Computed values

Within r²SCAN+rVV10, P63/mmc AuSn(10-10) deposited on P-3m1 Ti2O(01-11) is found to have a W_sep of 2.09 J/m2, a minimum distance across the interface d_min of 2.71 angstrom and a work function difference (film minus the substrate) of 0.767 eV.
Pn-3m Cu2O(110) on Fd-3m La2Hf2O7(110) was studied in r²SCAN+rVV10, where its W_sep equals 1.33 J/m2, its minimum distance across the interface d_min equals 1.80 angstrom and its interface dipole Δ equals 1.45 eV.
Pm-3m Ti3AlC(110) deposited on Pnma Ni2Si(001) was studied in r²SCAN+rVV10, where its W_sep equals 5.08 J/m2, its minimum distance across the interface d_min equals 2.39 angstrom and its work function difference (film minus the substrate) equals -1.25 eV.
the I4/mmm K2HgO2(001)/Pm-3m BaSnO3(100) heterointerface was studied in r²SCAN+rVV10 with HSE06 band edges, where its barrier height for holes going from the film to the substrate equals 1.28 eV and its barrier height for electrons going from the substrate to the film equals 1.99 eV.
Within HSE06 + SOC, the interface of Ga0.0625In0.9375As with In0.8125Al0.1875As0.5625P0.4375 (substrate: In0.75Al0.25As(001)) is found to have a barrier height for electrons going from the first layer to the second layer of 0.450 eV, a barrier height for holes going from the first layer to the second layer of 0.293 eV, a calculated band gap of the first layer of 0.333 eV and a calculated band gap of the second layer of 1.08 eV.
Fm-3m Ag(100) deposited on P4/nmm LaCuOSe(102) was studied in r²SCAN+rVV10 (remark: this method failed a lab check: work of separation), where its W_sep equals 1.04 J/m2.
Within r²SCAN+rVV10, R-3m RbYS2(0001) on F-43m GaAs(111)A, fit 2 is found to have a W_sep of 0.284 J/m2, a minimum distance across the interface d_min of 3.60 angstrom and an interface dipole Δ of -1.67 eV.
Within r2SCAN, L12 Al3Dy (remark: the crystal is unstable) is found to have an energy liberated by reaction with solid Al of 0.00 eV per Al atom.
R-3 ZnSnF6(01-12) on 4H SiC(11-20) was studied in r²SCAN+rVV10, where its W_sep equals 2.28 J/m2, its minimum distance across the interface d_min equals 1.63 angstrom and its interface dipole Δ equals 1.45 eV.
Within r²SCAN+rVV10, Fm-3m TiN(100) on P-3m1 CaMg2As2(0001) (remark: this method failed a lab check: work of separation) is found to have a W_sep of 0.789 J/m2.
Within r²SCAN with HSE06 band edges, TiGe2 on a Cd2SeTe(001) substrate (remark: this method failed a lab check: a barrier's change between two contacts on one III–V crystal; this method failed a lab check: a barrier's change between two nitrides or other such compounds on Si or Ge) is found to have a ΦBn of -0.0619 eV and a ΦBp of 1.16 eV.
C2/m CuAl(10-1) deposited on P63/mmc Pm(0001) was studied in r²SCAN+rVV10, where its W_sep equals 2.72 J/m2, its minimum distance across the interface d_min equals 2.81 angstrom and its work function difference (film minus the substrate) equals 1.21 eV.